Computed values

Compound	Symmetry	System	Theory	Remark	Result	measured
Si3CSn2	Cm	(010) surface, 3.8 Å film	MS1	doubtful: it includes the strain energy of another functional's geometry	surface formation energy 0.83 J/m²	-
Ag2 Cu1 Sn1 Te4(100) surface	I-42m, No. 121	6.1 Å thick film	LDA	-	density of electronic states g(E) within roughly 0.2 eV on either side of the Fermi level 0.564 states/eV per atom	-
Ag1 Au2 Zn1	P4/mmm, No. 123	neutral Au on the Zn site (Au_Zn), 32-atom supercell, elemental reference states	SevenNet-0 (machine-learned potential)	-	E_form 0.46 eV	-
Cl6 K1 Na2 Sb1	R3, No. 146	neutral interstitial Cl (Cl_i), 30-atom supercell, elemental reference states	HSE06	doubtful: it includes the strain energy of another functional's geometry	E_form 0.89 eV	-
Al1 In1 Mg1(100) surface	P4/nmm, No. 129	9.3 Å thick film	HSE12s	doubtful	density of electronic states g(E) within roughly 0.2 eV on either side of the Fermi level 0.369 states/eV per atom	-
Cu1 La2 Li1 O2 S2	P-4m2, No. 115	substitutional Mg impurity at the Cu site (Mg_Cu), sublattice concentration 1/4	HSE06	doubtful: it includes the strain energy of another functional's geometry	energy of substitution 0.87 eV	-
Mg1 Ni1 Pd1 Sc1	F-43m, No. 216	neutral Ni vacancy (V_Ni), 32-atom supercell	LDA	-	density of electronic states g(E) within roughly 0.4 eV on either side of the Fermi level 0.631 states/eV per atom	-
ordered In0.5Ga0.5Te	P-3m1, No. 164	atomically thin sheet, 3 monolayers	MS-B86bl	doubtful	VBM depth below vacuum 4.91 eV	-
Ca1 Ni2 O8 P2	R-3, No. 148	neutral O vacancy (V_O) (1-fold site), 52-atom supercell, elemental reference states	r2SCAN+rVV10	doubtful: it includes the strain energy of another functional's geometry	E_form 4.42 eV	-
Ba2 Bi1 Ir1 N1	P4/mmm, No. 123	substitutional Ru impurity at the Ir site (Ru_Ir), sublattice concentration 1/6	PBEsol	-	density of electronic states g(E) within roughly 0.4 eV on either side of the Fermi level 0.465 states/eV per atom	-
chalcopyrite ZnSnP2	I-42d, No. 122	substitutional Cr impurity at the Sn site (Cr_Sn), sublattice concentration 1/8	r2SCANh	-	theoretical largest gap near EF 0.812 eV; theoretical HOMO-LUMO energy gap ΔEHL 0.812 eV; net magnetic moment of the simulation cell (spin only) 2 μ_B; maximum local spin moment 2.530 μ_B	undoped ZnSnP2 (I-42d): band gap 1.66 eV
Al6 Ba1 Pt1	P4/mmm, No. 123	neutral Pt vacancy (V_Pt), 32-atom supercell, elemental reference states	r2SCAN	-	E_form 4.52 eV	-
CaLaPTe	R3m	-	HSE12	-	theoretical min. direct gap 2.323 eV; hole conductivity effective mass (directional harmonic mean) 0.357 mₑ	-
Hf3Zr3ZnBi2	P31m	neutral Bi-on-Zr antisite, 27-atom cell, from the pure elements	HSE06	doubtful: it includes the strain energy of another functional's geometry	E_form 2.41 eV	-
Ca2 Pt4 Sn3 Zn1	C222, No. 21	substitutional In impurity at the Sn site (In_Sn) (4-fold site), sublattice concentration 1/9	SevenNet-0 (machine-learned potential)	doubtful	energy of substitution 0.20 eV	-
Ag1 Cl7 Cs2(010) surface	I4/mmm, No. 139	15.1 Å thick film	PET-OMat-S (machine-learned potential)	-	surface formation energy 0.07 J/m²	-